Formula, Space group, Theory, Result
VCr2Mn, F-43m, r2SCAN, ⟨q_Bader⟩(V) 0.55 e; ⟨q_Bader⟩(Cr) -0.03 e; ⟨q_Bader⟩(Mn) -0.49 e
NiMn3Sn2(PO4)6, P1, r2SCAN+U, ⟨q_Bader⟩(Ni) 1.46 e; ⟨q_Bader⟩(Mn) 1.84 e; ⟨q_Bader⟩(Sn) 2.67 e; ⟨q_Bader⟩(P) 3.89 e; ⟨q_Bader⟩(O) -1.49 e
MnSbO4, Cm, r2SCAN+U, ⟨q_Bader⟩(Mn) 1.85 e; ⟨q_Bader⟩(Sb) 3.11 e; ⟨q_Bader⟩(O) -1.24 e
RbAg2SbS4, P3_221, r2SCAN+rVV10, ⟨q_Bader⟩(Rb) 0.83 e; ⟨q_Bader⟩(Ag) 0.43 e; ⟨q_Bader⟩(Sb) 1.63 e; ⟨q_Bader⟩(S) -0.83 e
C6H8O6, P2_1, r2SCAN+rVV10, ⟨q_Bader⟩(C) 0.78 e; ⟨q_Bader⟩(H) 0.29 e; ⟨q_Bader⟩(O) -1.17 e
CeNiCl6, P-31m, r2SCAN+U+rVV10, ⟨q_Bader⟩(Ce) 2.19 e; ⟨q_Bader⟩(Ni) 1.14 e; ⟨q_Bader⟩(Cl) -0.56 e
Y2VPt9, P4/mmm, r2SCAN, ⟨q_Bader⟩(Y) 1.80 e; ⟨q_Bader⟩(V) 1.44 e; ⟨q_Bader⟩(Pt) -0.56 e
Cu2O(SeO4), C2/m, r2SCAN+U, ⟨q_Bader⟩(Cu) 1.28 e; ⟨q_Bader⟩(Se) 2.97 e; ⟨q_Bader⟩(O) -1.11 e